- GaAs, point defect Li(Ga), charge state -2: PBEsol (remark: from a small supercell, whose images affect the defect strongly) Li-As bond length (4 nearest As atoms) 2.40 Å, Li–As stretching force constant for the 4 nearest As neighbors 3.5 eV/Å²